First-principles data

When As on Ga's site with added H near the interface of Al2O3 on As-terminated In0.5Ga0.5As(001) (2.3 Å deep in In0.5Ga0.5As, interface 1, top As-terminated In0.5Ga0.5As(001)/Al2O3 interface) is calculated with HSE06 (remark: one site in one model; this method missed its lab check), the isotropic 75As hyperfine splitting constant of the atom bearing the most spin density, in the 0 charge state is 699.6 MHz.